According to DFT-LDA, Ga$_4$PN$_3$ (P$\bar{4}$3m) has an enthalpy of mixing ΔH$_{mix}$ from the F$\bar{4}$3m end members GaP and GaN of 208.9 meV per atom.